First-principles data

r²SCAN predicts that Ni at the Σ3 symmetric tilt boundary with (111) boundary plane and [1-10] tilt axis in fcc Al (Al substitutional site, 2.3 Å off the boundary plane, 1 solute/0.83 nm²) (remark: this method missed its lab check; may depend on the cell's size) has a segregation energy ΔE_seg from a bulk Al substitutional site (negative if bound) of 0.08 eV.